r2SCAN meta-GGA gives the La-Ru-Sn compound La$_{7}$Ru$_{2}$Sn$_{2}$ (space group Imm2) an EFG V$_{zz}$ (Sn) of -6.91 ×10²¹ V/m² and a (V$_{xx}$ − V$_{yy}$)/V$_{zz}$ at the Sn site of 0.80.

r2SCAN meta-GGA predicts that La3AgIn2 (space group P4/mmm) has an EFG V$_{zz}$ (Ag) of 2.53 ×10²¹ V/m², a (V$_{xx}$ − V$_{yy}$)/V$_{zz}$ at the Ag site of 0.00, an EFG V$_{zz}$ (In) of -10.7 ×10²¹ V/m², a (V$_{xx}$ − V$_{yy}$)/V$_{zz}$ at the In site of 0.00, a size of the In NMR quadrupolar coupling C$_{Q}$ of 201 MHz and a highest-frequency In NQR line of 33.4 MHz.